Computed values

Ti(CH3CH(CH3)OH)(NH) on the mixed N/Ti termination of TiN(100) by rev-vdW-DF2 => smallest bond length between Ti of the adsorbate and N of the surface 1.90 Å, shortest Ti-Ti bond length at the adsorbate/surface interface 2.82 Å, smallest bond length between O of the adsorbate and Ti of the surface 2.49 Å, smallest bond length between N of the adsorbate and Ti of the surface 2.11 Å, d_max(C-C) within the adsorbate 1.52 Å, intra-adsorbate Ti–O bond length 2.14 Å